At the ωB97M-V//ωB97X-D3(BJ) level, the gas-phase reaction Hf(N(CH3)2)4 + cyclo[CH2SiH2CH2SiH2] → Hf(CH2SiH2CH2SiH2N(CH3)2)(N(CH3)2)3 (second reactant: a molecular model of a carbosilane ring of two Si; surface modeled: a low-k organosilicate) (remark: not checked against measurements; the new group bends back onto the metal, which a surface may not allow) shows an enthalpy of reaction at 298 K of -87.8 kJ/mol, a ΔGr at 1 bar and 100 °C of -8.7 kJ/mol, a ΔGr at 1 bar and 200 °C of 11.6 kJ/mol, a ΔGr at 1 bar and 300 °C of 31.6 kJ/mol and a ΔGr at 1 bar and 400 °C of 51.2 kJ/mol.

According to r²SCAN, an O atom (neighbours Ga at 1.84 Å (which has 4 O), Ga at 1.89 Å (4 O), In at 2.31 Å (4 O); 3.07 Å from the defect) at an O vacancy (charge +1; the missing O was bonded to 2 In, 1 Ga and 1 Zn; nearest metals Ga at 1.9 Å, Zn at 2.4 Å, In at 2.7 Å, In at 2.8 Å and Zn at 3.4 Å) in InGaZnO₄ in a low-density amorphous state at 4.75 g/cm³ (remark: not checked against measurements; a learned potential made the glass; this form is never the stable one in HSE06) has an isotropic ¹⁷O hyperfine constant a_iso of -64.1 MHz, a ¹⁷O hyperfine tensor eigenvalue closest to zero of -48.9 MHz, an intermediate-magnitude principal value of the ¹⁷O hyperfine tensor of -49.2 MHz and a ¹⁷O HFC tensor principal value of greatest magnitude of -94.1 MHz.

According to ωB97M-V//r2SCAN+rVV10 with a CCSD(T) cluster correction, the reaction N-H* + SiMe3(NEt2) → N-SiMe3* + HNEt2 (first ligand exchange) on β-Si3N4(0001) with 6.0 NH2 and 6.0 NH per nm² (1.50 nm² cell) (remark: r2SCAN+rVV10 missed its lab check on barriers; a higher saddle may lie on the way; includes a rearrangement after desorption) has an overall barrier height, largest energy difference between any state and a later, higher one, counting desorption of 1.85 eV.

According to CCSD(T)//PBE0-D3(BJ), the gas-phase reaction B(NEtMe)3 + H2S → B(NEtMe)2(SH) + HNEtMe (remark: not checked against measurements) has a reaction enthalpy at 298 K of 20.1 kJ/mol.

According to r2SCAN molecular dynamics, the Si recoil in Si [Fd3̄m] (bonded to 4 Si, 144-atom cell at 0 K, kicked along [-0.49 -1 -0.87], 56° from pointing at a bonded neighbour, on a line that passes 1.4 Å from the Si atom 3.6 Å ahead, one trajectory after a recoil of 18.8 eV) has a time of maximum potential energy of 134.9 fs, a distance of the primary knock-on atom (PKA) from its initial position when the potential energy is highest of 5.42 Å and a shortest Si-Si interatomic distance in the supercell during the trajectory of 1.83 Å.

At the ωB97M-V/SMD//B3LYP-D4 level, the second intermediate in the aqueous cleavage of the Si-F bond of SiF3-F by H3PO4 (3 further explicit waters, etchant at 1 mol/L, associative path; at this point: adduct) shows a Si-F Wiberg bond order (bond to the leaving group) of 0.49, an intrinsic atomic orbital partial charge on the central silicon atom of 1.99 e and a leaving F atom charge (IAO) of -0.61 e.

At the r2SCAN+rVV10//rev-vdW-DF2 level, hydrogen transfer from adsorbed SiH₃N(C(CH₃)(NCH₃))(CH₃) to the Cu(111) surface leaving adsorbed SiH₂N(C(CH₃)(NCH₃))(CH₃) (remark: the same calculation in rev-vdW-DF2 missed its lab check; it probably has a faster way to split) shows a reaction barrier measured from the adsorbed reactant of 0.03 eV and a TS energy vs. gas-phase reactant of -1.45 eV.

According to optB88-vdW//r2SCAN+rVV10, the reaction [C5H14NSi]* + AlCl3 → Cl* + [C5H14NSi]AlCl2* at a full inhibitor layer of (dimethylamino)trimethylsilane (bound by SiMe3(NMe2) → SiC5H14N* + ½ H2; 1.9 per nm²) on bare ruthenium(0001) (1.57 nm² cell) (remark: not checked against measurements; other bonds change too) has a final-state energy with products adsorbed, relative to reactants at infinite separation of -1.71 eV.

At the transition-state theory on optB88-vdW//r2SCAN+rVV10 level, the reaction MoOF4 → MoOF3* + F* at a full inhibitor layer of (dimethylamino)trimethylsilane (bound by SiMe3(NMe2) + H* → SiC3H9* + C2H7N; 2.8 per nm²), less one molecule per cell, on amorphous SiO₂ surface with an OH density of 4.1 nm⁻² (1.45 nm² cell, gas at 10 Pa) (remark: not checked against measurements; an unconfirmed saddle; one patch of a glass that a learned potential made; the slab has a lower form; with estimated vibrations) shows a log10 of the surface reaction rate constant relative to the adsorbed state, k in s⁻¹, T = 400 °C of 5.8.

According to transition-state theory on optB88-vdW//r2SCAN+rVV10, tetrakis(dimethylamido)hafnium adsorbed on a full inhibitor layer of butylphosphonic acid (bound by BuPO3H2 + OH* → PC4H10O3* + H2O; 5.6 per nm²) on Cu₂O(100) with a bridging OH density of 5.6 nm⁻², as a model of the native oxide on Cu (1.43 nm² cell, gas at 10 Pa) (remark: not checked against measurements; with estimated vibrations) has a log10 θ_mol,eq (fractional, non-reactive) at 250 °C of -8.8.

According to r2SCAN+rVV10//rev-vdW-DF2, AlF₂I adsorbed on the Al/Rh-terminated RhAl(110) surface (remark: the same calculation in rev-vdW-DF2 missed its lab check; a pose with a barely broken bond is lower; some starts fell apart, so it may be short-lived) has an adsorbate binding energy (negative = attractive) of -2.30 eV and a ΔE_form (ref. Al(s), HF(g), HI(g), H₂(g)) of -5.77 eV.

According to B2GP-PLYP-D3(BJ)//ωB97X-D3(BJ), the gas-phase ion-pair formation e⁻ + WF6(NMe3) → WF6⁻ + NMe3⁺ + e⁻ (remark: not checked against measurements) has a thermodynamic threshold energy at 0 K of 5.20 eV.

According to r2SCAN+rVV10, t-phase Hf₀.₅Zr₀.₅O₂ (space group P42/nmc) with 3.12 cation% Ge and 3.12 cation% Ti (stress-free, one quasi-random Hf15Zr15GeTiO64 cell) has a Ti effective coordination number of 4.6, an average bond distance of Ti to its bonded neighbors of 1.915 Å, an O effective coordination number of 3.1 and an average bond distance of O to its bonded neighbors of 2.107 Å.

According to LAK on r2SCAN geometries, a Zn atom (bonded to 4 O; 2.49 Å from the defect) at interstitial H (charge -1; as H on metal; nearest metals Ga at 1.9 Å, In at 2.0 Å, Zn at 2.5 Å, In at 3.0 Å and In at 3.1 Å) in a-In–Ga–Zn–O with cation ratio In:Ga:Zn = 2:1:1 (remark: such values missed their lab check; a learned potential made the glass; usually not the lowest form at this charge) has a zinc-67 quadrupolar coupling C_Q of 31.5 MHz.

According to r2SCAN+rVV10, wurtzite AlN with 8.33% Zn and 8.33% Ti on the cation sublattice ((0001) film at +2% biaxial strain, one quasi-random Al40Zn4Ti4N48 cell, single domain) (remark: not checked against measurements) has an e33 of 2.24 C/m2, an e31 of -0.46 C/m2, an e15 of -0.14 C/m2 and an effective piezoelectric stress coefficient e31,f of a clamped film of -1.39 C/m2.

According to ωB97M-V//ωB97X-D3(BJ), dissociative electron capture by CF₃NF₂ in the gas phase giving CF₃ + NF₂⁻ (parent molecule: pentafluoromethylamine) (remark: not checked against measurements) has a thermodynamic threshold energy at 0 K of 1.65 eV.

At the r²SCAN level, Ta [Im3̄m] (in biaxial tension in (100), equal strains in the plane, free along its normal) shows a relative volume change at 0.8% biaxial strain of 0.6 %, a relative volume change at 2% biaxial strain of 1.5 %, a relative volume change at 3% biaxial strain of 2.2 %, a relative volume change at 3.5% biaxial strain of 2.5 %, a relative volume change at 3.8% biaxial strain of 2.5 % and a relative volume change at 4% biaxial strain of 2.5 %.

According to r²SCAN, the 11 O atoms (those within 4 Å of the defect) at an O vacancy holding one H (charge +1; as H on metal; the missing O was bonded to 1 In, 1 Ga and 2 Zn; nearest metals Ga at 1.7 Å, In at 2.2 Å, Zn at 2.9 Å, Zn at 3.0 Å and Zn at 3.0 Å) in a-In–Ga–Zn–O with cation ratio In:Ga:Zn = 3:1:2 (remark: not checked against measurements; a learned potential made the glass; includes a lasting rearrangement of the glass; without the cell's charged background, about 0.2 eV higher per unit of positive charge) has an average O 1s XPS binding-energy shift (initial-state approximation, referenced to the same atoms without the defect) of 0.12 eV.

At the r2SCAN-D4//ωB97X-D3(BJ) level, the gas-phase dissociative ionization e⁻ + ZnEt2(OMe2) → ZnEt(OMe2)⁺ + C2H5 + 2 e⁻ (remark: not checked against measurements) shows a thermodynamic threshold energy at 0 K of 7.84 eV.

At the r²SCAN level, decohesion at a (101̄0) layer of indium atoms substituting for aluminum in AlN [P6₃mc] (wurtzite structure, 1.62 In per nm² or 1 per 4 primitive cells of the plane, neutral cell, cut between atomic planes 1.79 Å apart, with Al and N outermost on both sides) (remark: on a k-mesh that may miss the band edges) shows a computed band gap at a rigid opening of 0.25 Å of 4.25 eV, a computed band gap at a rigid opening of 0.45 Å of 3.92 eV, a computed band gap at a rigid opening of 0.65 Å of 3.55 eV, a computed band gap at a rigid opening of 0.9 Å of 3.03 eV, a computed band gap at a rigid opening of 1.4 Å of 2.16 eV and a computed band gap at a rigid opening of 2.2 Å of 1.53 eV.

At the rev-vdW-DF2 level, Re_2 on clean α-Al₂O₃(0001) (lowest form found, unreacted with the surface) (remark: the same calculation in r2SCAN+rVV10 missed its lab check; the flat form isn't level) shows a binding energy per atom relative to isolated adatoms (positive = bound) of 2.52 eV, an energy to remove one atom from the cluster as an isolated adatom of 5.04 eV, an energy per atom relative to the bulk metal of 4.25 eV and an E_bind per atom, free-atom reference (positive = stable) of 3.83 eV.

At the r²SCAN level, an interstitial Ti atom (Tiᵢ) in wurtzite GaN (in its lowest form at each charge) (remark: not checked against measurements) shows a (3+/2+) CTL above the VBM of 1.40 eV, a d(ET − EV)/dp, +3/+2 level of -13 meV/GPa and a d[EC − ε(+3/+2)]/dP of 48 meV/GPa.

According to r2SCAN+rVV10, Ge-substituted Hf₀.₅Zr₀.₅O₂ with the tetragonal P42/nmc structure and an Ge cation fraction of 6.25% (clamped to the polar phase's (001) plane at 0% biaxial strain, in its own lowest orientation, one quasi-random Hf15Zr15Ge2O64 cell) (remark: this method missed its lab check; the tetragonal cell is distorted, and is tetragonal only on average) has a relative energy with respect to the ferroelectric Pca2_1 film of 4.8 meV per formula unit.

At the ωB97X-D3(BJ) level, the gas-phase ligand exchange IrCp(CO)2 + AlH3 → IrH(CO)2 + AlH2Cp shows a relative entropy ΔS of the singlet TS in step 1 of 2 at 298 K and 1 bar (separated reactants as zero) of -154.3 J/(mol K) and a ΔZPVE (TS minus isolated reactants, singlet PES, step 1 of 2) of 4.0 kJ/mol.

According to r²SCAN, an O atom (bonded to 3 Ga; 3.56 Å from the defect) at an O vacancy holding one H (charge +1; as H on metal; the missing O was bonded to 2 Ga and 1 Zn; nearest metals Ga at 2.0 Å, Ga at 2.0 Å, Zn at 2.9 Å, Ga at 3.2 Å and Ga at 3.3 Å) in a-In–Ga–Zn–O with cation ratio In:Ga:Zn = 1:3:2 (remark: such values missed their lab check; a learned potential made the glass) has a nuclear quadrupole coupling constant C_Q of ¹⁷O of 6.36 MHz and a ηQ of 0.13.

According to r²SCAN, an O vacancy (V_{O}) in A-type La₂O₃ (on the O site with 4 La neighbours at a mean 2.39 Å, net spin 1 μB at charge -1 and 2 μB at charge -2, in a metastable form at charge -1) (remark: one charge is never the lowest (negative U); the spin is unsure; a real capture probably passes through an excited state; such barriers missed their lab check, and real ones can be far lower) has a classical electron-capture energy barrier from the crossing of the configuration-coordinate curves, initial charge -1 of 0.08 eV.

At the r2SCAN+rVV10 level, a substrate-free ZrO₂ film 3 cation layers thick, cut parallel to the (100) plane of the tetragonal P42/nmc crystal (indexed on a 3.6 × 3.6 × 5.2 Å cell, bare) (remark: not checked against measurements) shows a total energy of the corresponding bulk phase relative to the bulk m-phase (P21/c) of 60.9 meV per cation.

According to RPBE//r2SCAN+rVV10, the reaction Hf* + 4 F* + 4 H2(g) → Hf vacancy + HfH4(g) + 4 HF(g) at a top Hf atom (originally bonded to 5 F and 1 O) on amorphous HfO₂ with 6.7 F/nm² (1.19 nm² cell) (remark: r2SCAN+rVV10 missed its lab check on which materials etch; one patch of a glass that a learned potential made; the surface is metastable, as it has a lower form) has a net reaction energy per atom removed of 10.45 eV.

According to optB88-vdW//r2SCAN+rVV10, the reaction MoO2Br2 → MoO2Br* + Br* at a full inhibitor layer of (dimethylamino)trimethylsilane (bound by SiMe3(NMe2) → SiC5H14N* + ½ H2; 2.0 per nm²) on bare molybdenum(110) (1.54 nm² cell) (remark: not checked against measurements; its electronic state is in doubt; other bonds change too; the inhibitors move aside, over an unknown barrier) has a ΔETS (vs. separated reactants) of -3.83 eV and a reaction barrier from the adsorbed state of 0.68 eV.

At the harmonic transition-state theory on optB88-vdW//rev-vdW-DF2 level, the reaction Cu(hfac)2* → Cu(CF3C(O)CC(CF3)O)(hfac)* + H* on Al-terminated θ-CuAl2(001) precovered with 21.9 Cu per nm² (1.83 nm² cell, hfac: hexafluoroacetylacetonate) (remark: the same calculation in rev-vdW-DF2 missed its lab check on clean surfaces' barriers; the surface itself rearranges; counts from the reactant's rearranged layer; the layer is metastable; may be too fast, as any rise to the separated fragments isn't counted) shows a log10 γ at 300 °C, γ = reaction probability per gas-surface collision of 0.0.

At the r2SCAN-D4//ωB97X-D3(BJ) level, the gas-phase dissociation Si(vinyl)F → Si(vinyl) + F (remark: not checked against measurements) shows an energy required to break the bond at T = 0 K of 6.11 eV.

According to r²SCAN, an As dangling bond (backed by two Ga and one As) near the interface of Al2O3 on As-terminated GaAs(001) (1.2 Å into the GaAs from interface 2, the lower As-terminated (001) face of GaAs against Al2O3, Fermi level at the VBM of GaAs, against H2 molecules) (remark: one site in one model; not checked against measurements) has a formation energy in charge state -1, referenced to the H-passivated site of -0.08 eV.